DFT results

compound & symmetry & system & functional & computed band gap [eV] & expt. \\
\hline
ordered MoS$_{1.5}$Se$_{0.5}$ & - & nanosheet, biaxial strain ε$_∥$ = +1.2% & HSE06@PBE & 1.84 & - \\
alpha-CsSnI$_3$ & - & - & r²SCAN & 0.51 & - \\
ZrSnS4 & - & sheet & PBE & 0.20 & - \\
Ruddlesden–Popper Sr$_3$Ru$_2$O$_7$ & I4/mmm & ε_[110] = -0.75%, uniaxial & PBE & 0.00 & - \\
InGaAlP3 & P3m1 & -3% biaxial strain in the (0001) plane, other dimensions held & GW (G₀W₀@PBEsol) & 1.64 & - \\
SrCaZr2O6 & P4/mmm & - & HSE06 & 4.87 & - \\
ordered Sn$_{0.5}$Si$_{0.5}$O$_2$ & Cmmm & ε_[100] = -0.8%, uniaxial & PBE0@PBE & 4.84 & - \\
C$_3$Si & P$\bar{4}$m2 & biaxial ε$_∥$ = -2%, (001) plane & GW (G₀W₀@PBE) & 1.74 & - \\
Ca$_2$ScNbO$_6$ & P4/mmm & - & PBE & 1.44 & - \\
Ge$_3$SSe$_2$ & P$\bar{3}$m1 & - & B3LYP & 0.81 & - \\
tetragonal WO$_3$ & P4/nmm & - & WC & 0.54 & WO3 (γ, monoclinic I): band gap 2.6 eV (298 K) \\
SnPtS3Se & - & sheet, +6% uniaxial strain along a shortest lattice vector, other dimensions held & GLLB-SC & 2.13 & - \\
Li$_2$TaNbO$_6$ & C2 & biaxial ε$_∥$ = +1.5%, (001) plane & PBEsol & 3.73 & - \\
Ge$_2$As$_2$S$_2$Te$_3$ & Cm & using the Ge$_2$Sb$_2$S$_2$Te$_3$ cell parameters & GLLB-SC & 0.37 & - \\
YScGaN$_3$ & P3m1 & biaxial ε$_∥$ = -3.6%, (0001) plane & HSE06 & 1.65 & - \\
RuNiSi2 & P21 & -1% uniaxial strain along [001] & RPBE & 0.00 & - \\
WSSe & - & nanosheet, biaxial strain ε$_∥$ = -1% & HSE06@PBE & 2.26 & - \\
ZrSeTe & - & nanosheet, uniaxially strained in-plane by -1.6%, normal to a shortest lattice vector & PBE & 0.00 & - \\
CuNbO$_3$ & R$\bar{3}$c & ε_[11$\bar{2}$0] = -2%, uniaxial & PBE & 0.25 & unstrained CuNbO3 (C2/m): band gap 2.0 eV (approximate value) \\
Ti$_2$W$_2$AlC$_3$ & P3m1 & ε_[0001] = +2%, uniaxial & WC & 0.00 & - \\
ordered Ni$_3$Ga$_{0.5}$Al$_{0.5}$ & P4/mmm & at 4.5 GPa & r²SCAN & 0.00 & - \\
ordered Hf$_{0.4}$Ti$_{0.6}$N & C2/m & - & WC & 0.00 & - \\
AuCu$_5$Sn$_6$ & P$\bar{3}$m1 & ε_[0001] = +0.75%, uniaxial & AM05 & 0.00 & - \\
Ni$_3$B & Pnma & ε_[010] = -1.2%, uniaxial & PBEsol & 0.00 & unstrained Ni3B (Pnma): band gap 0 eV (a metal, no gap) \\